{"formula": "BeMg2ZnS4", "sg": "C2, no. 5", "xc": "r²SCAN", "enthalpy of mixing ΔH_mix from the I-42m end members BeZn3S4 and BeMg3S4 [meV per atom]": 1.875}